First-principles data

K2GeH6 [Fm-3m, no. 225] / r²SCAN / volume: 13.5 Å³/atom
Si5C3Ge2 [I-4m2, no. 119], biaxial ε∥ = +0.8%, (001) plane / PET-OMAD-S (machine-learned potential) / volume: 13.9 Å³/atom